a free-standing (011) film of 8 cation layers cut from polar orthorhombic (Pca21) Hf0.5Zr0.5O2, polar axis c, Hf and Zr in alternate planes, in-plane lattice relaxed, with areas as cut, with 1 × (OH⁻ added on the positive face and H⁺ added on the negative face) per 37 Å² cell
functional: r2SCAN+rVV10
remark: not checked against measurements
spacing between cation layers 1 and 2 (counted from the polarization's positive face): 1.397 Å
spacing between cation layers 2 and 3 (counted from the polarization's positive face): 1.986 Å
spacing between cation layers 3 and 4 (counted from the polarization's positive face): 1.744 Å
spacing between cation layers 4 and 5 (counted from the polarization's positive face): 1.846 Å
spacing between cation layers 5 and 6 (counted from the polarization's positive face): 1.758 Å
spacing between cation layers 6 and 7 (counted from the polarization's positive face): 1.882 Å